Within PBE, antifluorite Rb2S (space group Fm-3m) (at 1.5 GPa) is found to have a static relative permittivity of 6.